Crystal  Symmetry  Method  Remark  Result
Na₂LiVS₂Se₂  P2, No. 3  PBEsol  doubtful  hole mass (harmonic mean over directions) 3.976 m_e
Ti₂ZrVGe₂  P4̄m2, No. 115  LDA  -  energy of formation -0.55 eV per atom